Computed values

We ran HSE06 with spin-orbit coupling on Bi<sub>2</sub>AsS<sub>2</sub> [C2/m, monoclinic] and found that its HSE06 direct–fundamental gap difference including SOC is 0.00 eV and its spin–orbit lowering of the HSE06 gap E<sub>g</sub> is 0.56 eV.
We ran DFT (r2SCAN) on NiTi6N4 [I4/mmm] and found that its site magnetic moment (max.) is 0.67 Bohr magnetons, its saturation magnetisation μ_0M_s is 0.00 T, its magnitude of the spin polarization at the Fermi level is 0.00 % and its energy of the lowest non-ferromagnetic order relative to the ferromagnetic state is -40 meV per magnetic atom.